Calculations on Re on W's site in 2H-WSe2 [P63/mmc] (2H polytype, at the measured lattice, charge +1, atom: W with 6 Se at 2.52 to 2.53 Å, 3.3 Å from the defect) with r2SCAN ΔSCF (remark: such values missed their lab check, which had only other elements) yield a W 4f core-electron binding energy shift (ΔCEBE) relative to the pristine lattice of 0.46 eV, an initial-state component of the tungsten 4f XPS chemical shift, referenced to the defect-free host of 0.46 eV and a final-state contribution to the W 4f core-level shift relative to the perfect crystal of 0.00 eV.